Task: estimate the r2SCAN result for MnAs (space group Fm-3m).
Answer: shear modulus 43 GPa and Young's modulus 109 GPa

Q: What does r2SCAN give for CuInGaO4 (space group P21/m)?
A: The shear modulus is 60 GPa and the Young's modulus is 161 GPa.

Task: estimate the r2SCAN result for Al2TiV3O8 (space group R-3m).
Answer: shear modulus 90 GPa and Young's modulus 237 GPa

Q: What does r²SCAN+rVV10 give for RbWO3 (space group Pm-3m)?
A: The shear modulus is 146 GPa and the Young's modulus is 361 GPa.

Q: What does PBEsol give for iron monoboride (space group Pnma)?
A: The shear modulus is 145 GPa and the Young's modulus is 378 GPa.
In the lab, it shows a Young's modulus of 343.23 GPa (293 K).

Q: What does r²SCAN+U give for cobalt pyrovanadate (space group P21/c)?
A: The shear modulus is 51 GPa and the Young's modulus is 132 GPa.

Task: estimate the r²SCAN+U result for Mg3Co2Mn2O8 (space group C2/m).
Answer: shear modulus 88 GPa and Young's modulus 222 GPa

Q: What does r²SCAN+D4 give for Y6PtTe5 (space group P-3m1)?
A: The shear modulus is 30 GPa and the Young's modulus is 77 GPa.